Simulation summary

Compound, Space group, System, Method, "Formation energy (charge 0, Fermi level at VBM) [eV]"
beta-GaS, P63/mmc, "Se on S's site, in the growth that favours it most", r2SCAN+rVV10 with HSE06 band edges, 0.03